Computed values

Within r2SCAN, a Cd-for-In substitution adjacent to a H interstitial defect in cubic InP in F-43m, cubic (net charge 0 e) is found to have a Bader charge of P (one atom 2.5 Å from the defect's centre) of -0.10 e, a Bader charge of P (mean over 3 atoms 2.8 Å from the defect's centre) of -0.82 e, a Bader charge of In (mean over 3 atoms 3.9 Å from the defect's centre) of 0.82 e, a Bader charge of In (mean over 4 atoms 4.2 Å from the defect's centre) of 0.83 e and a Bader charge of In (mean over 3 atoms 4.6 Å from the defect's centre) of 0.81 e.